- interfacial diffusion of F at the Rh(111)/β-Si3N4(0001) coincidence interface, 25:3 heterointerface supercell, azimuthal angle 30°, misfit strain of 2% and 2% accommodated in Si3N4: DFT (PBEsol) (remark: the same calculation in r2SCAN missed its lab check; an idealized interface; metastable, as the host can rebuild around the defect) migration barrier of the interstitial F (along [-101]) 1.76 eV, migration barrier of the interstitial F (along [1-21]) 1.76 eV